DFT results

r2SCAN on HSE06 geometries run on gallium arsenide (GaAs), Mg–vacancy defect pair (Mg(Ga)–V(As)), charge +1, spin 1/2, about C3v symmetry, nucleus: As with 4 Ga at 2.43 to 2.49 Å, 2.43 Å from the atom with the most spin, mean of 3 alike (remark: this charge is never the stable one; not fully relaxed; the isotropic part lacks core polarization; in a test radical the isotropic part was over 25% off the all-electron value) finished: isotropic ⁷⁵As hyperfine coupling a = 2.83 MHz, axial ⁷⁵As hyperfine coupling b (A∥ = a + 2b) = 6.42 MHz
hybrid DFT (HSE06) run on 4H-SiC, As–Be defect pair (As(Si)–Be(Si)), 4H polytype, charge 0, spin 1/2, on the hexagonal site of Si and the quasi-cubic site of Si, about C1 symmetry, nucleus: As with 4 C at 1.89 to 1.94 Å, part of the defect, 4.51 Å from the atom with the most spin (remark: the isotropic part lacks core polarization; in a test radical the isotropic part was over 25% off the all-electron value) finished: isotropic ⁷⁵As hyperfine coupling a = 0.42 MHz, axial ⁷⁵As hyperfine coupling b (A∥ = a + 2b) = 1.31 MHz
r2SCAN on HSE06 geometries run on gallium nitride (GaN), As–Mn defect pair (As(N)–Mn(Ga)), charge +1, spin 3/2, about Cs symmetry, nucleus: As with 1 Mn at 2.28 Å and 3 Ga at 2.30 to 2.31 Å, part of the defect, 2.28 Å from the atom with the most spin (remark: the isotropic part lacks core polarization; in a test radical the isotropic part was over 25% off the all-electron value) finished: isotropic ⁷⁵As hyperfine coupling a = -25.8 MHz, axial ⁷⁵As hyperfine coupling b (A∥ = a + 2b) = -18.5 MHz